DFT results

* AgCuI2 [Pmn2_1]: r²SCAN+rVV10 hole effective mass along [100] 0.65 m_e, hole effective mass along the c axis 1.0 m_e, hole mass along the b-axis 1.8 m_e
* CdSO3 (cadmium sulfite) [P2_1/c]: r²SCAN hole mass m_h at 27 degrees from [101] 1.1 m_e, [10−1] hole mass 2.0 m_e, hole mass along the b-axis 2.2 m_e
* CaHfO3 (calcium hafnate) [Imma]: r²SCAN hole effective mass along [100] 0.88 m_e, hole effective mass along the c axis 1.1 m_e, hole mass along the b-axis 2.9 m_e
* SrNb2O6 (strontium metaniobate) [P2_1/c]: r²SCAN effective mass of holes at 7° to the bc-plane normal 4.5 m_e, hole mass 7° off the c-axis 10 m_e, hole mass along the b-axis 16 m_e
* LaNCl3 [P-1]: r²SCAN+rVV10 hole effective mass along [100] 13 m_e, hole effective mass at 15° from the b axis 15 m_e
* Ba2MnF6 [I4/mmm]: r²SCAN+U hole effective mass m_h* in the (001) plane 21 m_e
* kozyrevskite (Cu4O(AsO4)2): r²SCAN hole effective mass along [100] 10 m_e, hole effective mass along the c axis 22 m_e, hole mass along the b-axis 36 m_e
* Li2CuN [Pnma]: r²SCAN hole effective mass along [100] 1.2 m_e, hole mass along the b-axis 2.2 m_e, hole effective mass along the c axis 4.3 m_e
* Ba(AsF3)(AsF6)2 [P2_12_12_1]: r²SCAN hole mass along the b-axis 4.3 m_e
* K2TlInTe4 [I-42m]: r²SCAN+rVV10 hole effective mass m_h* in the (001) plane 0.57 m_e, hole effective mass along the c axis 1.3 m_e
* RbVO2(SO4)·3H2O [P2_1]: r²SCAN hole mass along the b-axis 28 m_e, hole effective mass along [100] 33 m_e
* C9H11Cl3N2O3 [P-1]: r²SCAN+rVV10 hole effective mass at 6° from the b axis 5.8 m_e, hole eff. mass (5° from ab-plane normal) 14 m_e, m_h* (11° from a) 17 m_e